Computed values

formula  symmetry  case  method  volume [Å³ per atom]
Ga5AlN4P2  Cm  +2% biaxial strain in the (001) plane  PBE  15